H_Pt in Pt(111) (site depth 4.6 Å), H off-centre in the vacancy, vacancy formation energy included / rev-vdW-DF2 / perpendicular height of hydrogen measured from the outermost atoms of the clean surface -3.26 Å / H displacement from the ideal lattice site 1.31 Å / d_min(H–Pt) 1.83 Å / net Bader charge of H 0.04 e / maximum relaxation distance of any host atom 0.12 Å
CuCl surface with (110) orientation, ligand transfer Cl* + Hdmae → dmae* + HCl (dmae = 2-dimethylaminoethoxide), which hands dmae to a top Cu atom (originally bonded to 3 Cl), in-plane supercell area: 1.60 nm2 / r²SCAN+rVV10 (remark: the saddle may be that of another motion; the whole slab distorted, so it may not be the real surface) / Bader charge on the reacting Cl atom in the transition state -0.30 e / Bader charge on the reacting H atom in the transition state 0.35 e / Bader charge on the reacting O atom in the transition state -1.17 e / Bader charge on the reacting N atom in the transition state -1.03 e